Computed values

C13H13N5O (P-1, No. 2) by r2SCAN+rVV10 -> volume 9 Å3/atom
Zr2Ni9Ge (P4/mmm, No. 123) by r2SCAN meta-GGA -> interband imaginary permittivity ε″ at 0.5 eV 15, interband imaginary permittivity ε″ at 0.75 eV 39, interband imaginary permittivity ε″ at 1 eV 46, interband imaginary permittivity ε″ at 1.25 eV 47, interband imaginary permittivity ε″ at 1.5 eV 50, interband imaginary permittivity ε″ at 2 eV 33
Mg6CoO8 (Fm-3m) by r2SCAN+U -> mean atoms-in-molecules (AIM) charge on Mg 1.75 e, mean atoms-in-molecules (AIM) charge on Co 1.63 e, mean atoms-in-molecules (AIM) charge on O -1.51 e
ZnGaAlTe2Se2 (C2, No. 5) by r2SCAN+rVV10 -> 5s orbital population per Te atom (occupied states) 1.7, normalized first moment of the occupied Te 5s projected density of states about the VBM -10.86 eV, 5p orbital population per Te atom (occupied states) 4.5, normalized first moment of the occupied Te 5p projected density of states about the VBM -2.30 eV, 4p orbital population per Se atom (occupied states) 4.7, normalized first moment of the occupied Se 4p projected density of states about the VBM -2.85 eV
CrRh2 (Cmcm, No. 63) by r2SCAN meta-GGA -> nearest-neighbour Rh–Rh distance 2.63 Å, closest Cr–Rh contact distance 2.65 Å
Sr2Cu4AuGe3 (P-4m2, No. 115) by r2SCAN meta-GGA -> density of electronic states at ε_F 0.37 per eV per atom
Sc3Zr3IrTe2 (P-62m, No. 189) by r2SCAN meta-GGA -> Sc 3d projected DOS at the Fermi level (states/eV per Sc atom) 0.79, Zr 4d projected DOS at the Fermi level (states/eV per Zr atom) 0.91, Ir 5d projected DOS at the Fermi level (states/eV per Ir atom) 0.25, Te 5s projected DOS at the Fermi level (states/eV per Te atom) 0.004, Te 5p projected DOS at the Fermi level (states/eV per Te atom) 0.064
Na2Fe3F8 (C2/m, No. 12) by HSE06 hybrid DFT -> max abs(m) in Fe atomic spheres 3.51 μB
Ag2PbCdCl6 (R-3, No. 148) by r2SCAN + SOC -> r2SCAN E_g w/ SOC 2.91 eV
BiCu3Mn4O12 (Im-3) by r2SCAN+U (remark: metallic, and in good metals electrons carry most of the heat) -> K/μ 2.08, longitudinal wave speed c_L 7.12 km s⁻¹, transverse speed of sound 3.86 km s⁻¹, v_m 4.31 km s⁻¹, Debye temperature 600 K, amorphous limit of the lattice thermal conductivity 1.8 W/mK
rock-salt LaSe by r2SCAN+rVV10 -> interband imaginary permittivity ε″ at 3 eV 1.5, interband imaginary permittivity ε″ at 5 eV 7.4
Y2ScCu6 (P6/mmm, No. 191) by r2SCAN meta-GGA -> wavelength at the reflectance minimum 480 nm, dip reflectivity R_dip 40 %
HfMn4Sn (F-43m, No. 216) by r2SCAN meta-GGA -> interband imaginary permittivity ε″ at 3 eV 16, interband imaginary permittivity ε″ at 5 eV 8.7
LaRh2Ga3 (P6/mmm, No. 191) by r2SCAN meta-GGA -> C11 142 GPa, C12 110 GPa, C13 110 GPa, C33 213 GPa, C44 47.5 GPa
La2Pt3AuAl4 (P-4m2, No. 115) by r2SCAN meta-GGA -> interband imaginary permittivity ε″ at 0.5 eV 81, interband imaginary permittivity ε″ at 0.75 eV 50, interband imaginary permittivity ε″ at 1 eV 31, interband imaginary permittivity ε″ at 1.25 eV 25, interband imaginary permittivity ε″ at 1.5 eV 23, interband imaginary permittivity ε″ at 2 eV 12
Tl2CdBr2Cl2 (Ama2, No. 40) by r2SCAN+rVV10 -> ΔE_f -1.1 eV per atom
BiMnGaO5 (Pbam, No. 55) by r2SCAN+U -> mean Bader basin volume V_Bader of Bi 16.2 Å^3, mean Bader basin volume V_Bader of Mn 6.7 Å^3, mean Bader basin volume V_Bader of Ga 8.2 Å^3, mean Bader basin volume V_Bader of O 12.2 Å^3
Zn3Al2Se6 (R3) by r2SCAN shifted to the HSE06 gap -> ordinary refractive index at 589 nm 2.51, refractive index at 589 nm for light polarized along c 2.55
BiCrPaO5 (C2/c, No. 15) by r2SCAN+U -> ΔE_f -2.4 eV per atom
Tl2MnPuCl8 (P2/m) by r2SCAN+U+rVV10 -> closest Mn–Cl contact distance 2.39 Å, closest Pu–Cl contact distance 2.58 Å, closest Tl–Cl contact distance 3.07 Å
Y3Co6Ge5 (Pmmn) by r2SCAN meta-GGA -> 4d orbital population per Y atom (occupied states) 2.2, E_F-referenced center of mass of the occupied Y 4d partial DOS -2.76 eV, 3d orbital population per Co atom (occupied states) 7.9, E_F-referenced center of mass of the occupied Co 3d partial DOS -2.11 eV, 4s orbital population per Ge atom (occupied states) 1.4, E_F-referenced center of mass of the occupied Ge 4s partial DOS -9.22 eV
CaCo4O8 (C2/m, No. 12) by r2SCAN+U -> mean atoms-in-molecules (AIM) charge on Ca 1.67 e, mean atoms-in-molecules (AIM) charge on Co 1.59 e, mean atoms-in-molecules (AIM) charge on O -1.00 e
CsKVBr6 (Cm, No. 8) by r2SCAN+U+rVV10 -> mean atoms-in-molecules (AIM) charge on Cs 0.85 e, mean atoms-in-molecules (AIM) charge on K 0.88 e, mean atoms-in-molecules (AIM) charge on V 1.76 e, mean atoms-in-molecules (AIM) charge on Br -0.58 e
MgZn2-type KNa2 by r2SCAN meta-GGA -> bulk modulus B_0 6 GPa
Ti3MoGa (Cmcm, No. 63) by r2SCAN meta-GGA -> interband imaginary permittivity ε″ at 0.5 eV 69, interband imaginary permittivity ε″ at 0.75 eV 55, interband imaginary permittivity ε″ at 1 eV 43, interband imaginary permittivity ε″ at 1.25 eV 42, interband imaginary permittivity ε″ at 1.5 eV 39, interband imaginary permittivity ε″ at 2 eV 29
YMn6Ge6 (P6/mmm, No. 191) by r2SCAN meta-GGA -> plasma energy 2.05 eV, rms Fermi velocity ⟨v_F²⟩^(1/2) 3.19 ×10⁵ m/s, product of electrical resistivity ρ and carrier mean free path λ 38.9 ×10⁻¹⁶ Ω m², minimum plasma frequency 1.24 eV, maximum plasma energy ħω_p 2.36 eV, ρλ product along the best axis 30.2 ×10⁻¹⁶ Ω m²
ScPd8Bi2 (C2/m) by r2SCAN meta-GGA -> real part of the dielectric function at 633 nm -3.5, optical dielectric constant (imaginary part, 633 nm) 24
Ag2CuSbSe4 (I-42m, No. 121) by r2SCAN+rVV10 -> interband imaginary permittivity ε″ at 0.5 eV 20, interband imaginary permittivity ε″ at 0.75 eV 12, interband imaginary permittivity ε″ at 1 eV 10, interband imaginary permittivity ε″ at 1.25 eV 9.0, interband imaginary permittivity ε″ at 1.5 eV 5.9, interband imaginary permittivity ε″ at 2 eV 3.7
ScFe6Ga6 (Immm) by r2SCAN meta-GGA -> volume magnetization μ_0M 0.84 T, spin polarization at the Fermi level 53 %
MoTe3SeBr (P-1, No. 2) by r2SCAN+rVV10 -> energy above the ground-state hull 30 meV/atom, cohesive energy (E_coh) 3.31 eV per atom, density 6.02 g/cm³, SOC-corrected formation energy -0.351 eV per atom
Hf3Mn2Ga6 (Pmmn) by r2SCAN meta-GGA -> magnitude of the spin contribution to the manganese magnetic moment in the presence of SOC 3.33 μB
Nb2RhSi2 (C2/m) by r2SCAN meta-GGA -> electric field gradient V_zz at Rh 3.82 ×10²¹ V/m², EFG asymmetry parameter η at the Rh site 0.46